First-principles data

Q: What does r²SCAN with HSE06 band edges give for V on Mg's site in MgZn2(AsO4)2 [P21/c] (in the growth that favours it most) (remark: further charges may be stable)?
A: The formation energy with Fermi level in mid gap is 0.56 eV.

Task: estimate the r²SCAN with HSE06 band edges result for an aluminum dopant on a zinc site (Al_Zn) in Be3ZnRbF9 [#188] (in the growth environment that most promotes this defect) (remark: further charges may be stable).
Answer: formation energy with Fermi level in mid gap -0.69 eV